[HSE06] tetragonal RbTl2ZnBr5 [I4/mcm, no. 140]: calculated direct band gap = 3.81 eV, bandgap calculated with spin–orbit coupling (SOC) = 3.49 eV, calculated smallest direct gap including spin–orbit coupling (SOC) = 3.49 eV
[HSE06] cubic Fr2AgFeF6 [Fm-3m, no. 225]: calculated direct band gap = 4.04 eV, bandgap calculated with spin–orbit coupling (SOC) = 3.97 eV
[HSE06] orthorhombic ordered Cs0.75K0.25F [Cmmm, no. 65]: calculated direct band gap = 7.27 eV, bandgap calculated with spin–orbit coupling (SOC) = 7.10 eV
[HSE06] triclinic TlFeP3O9 [P1, no. 1]: calculated direct band gap = 4.02 eV, bandgap calculated with spin–orbit coupling (SOC) = 3.75 eV
[HSE06] triclinic ordered SBr0.5Cl0.5 [P1, no. 1]: calculated direct band gap = 2.97 eV, bandgap calculated with spin–orbit coupling (SOC) = 2.95 eV
[HSE06] Cs3BaSr2Br9 [P-3m1]: calculated direct band gap = 5.42 eV, bandgap calculated with spin–orbit coupling (SOC) = 5.22 eV, calculated smallest direct gap including spin–orbit coupling (SOC) = 5.31 eV
[HSE06] RbCuCdSe2 [Cmme]: calculated direct band gap = 2.98 eV, bandgap calculated with spin–orbit coupling (SOC) = 2.62 eV
[r²SCAN] rhombohedral ThZnAsN [R-3m, no. 166]: calculated direct band gap = 1.07 eV, bandgap calculated with spin–orbit coupling (SOC) = 0.88 eV
[HSE06] NaTlCuCl6 [C2]: calculated direct band gap = 3.04 eV, bandgap calculated with spin–orbit coupling (SOC) = 2.97 eV
[HSE06] LaNbPt2Sn2 [Pmn21]: calculated direct band gap = 1.07 eV, bandgap calculated with spin–orbit coupling (SOC) = 0.84 eV, calculated smallest direct gap including spin–orbit coupling (SOC) = 1.14 eV
[HSE06] monoclinic Cs3NpO2Cl4 [C2/c, no. 15]: calculated direct band gap = 4.07 eV
[HSE06] monoclinic C18H16N4Pt [C2/c, no. 15]: calculated direct band gap = 3.74 eV, bandgap calculated with spin–orbit coupling (SOC) = 3.66 eV, calculated smallest direct gap including spin–orbit coupling (SOC) = 3.73 eV
[HSE06] orthorhombic LiAgNiF4 [Imma, no. 74]: calculated direct band gap = 4.13 eV
[HSE06] Ta3SIBr6 [P3m1]: calculated direct band gap = 1.58 eV, bandgap calculated with spin–orbit coupling (SOC) = 1.59 eV, calculated smallest direct gap including spin–orbit coupling (SOC) = 1.59 eV
[HSE06] Rb3Mg2SnF9 [P-3m1]: calculated direct band gap = 5.65 eV, bandgap calculated with spin–orbit coupling (SOC) = 5.46 eV, calculated smallest direct gap including spin–orbit coupling (SOC) = 5.59 eV
[HSE06] monoclinic Na2MnGeO4 [Pc, no. 7]: calculated direct band gap = 3.37 eV